| Crystal | Space group | Functional | Bader partial charge averaged over Pt sites [e] | Bader partial charge averaged over Ga sites [e] | Bader partial charge averaged over Al sites [e] |
|---|---|---|---|---|---|
| rhombohedral ordered PtGa0.75Al0.25 | R3, rhombohedral | DFT (r2SCAN) | -1.14 | 0.81 | 2.15 |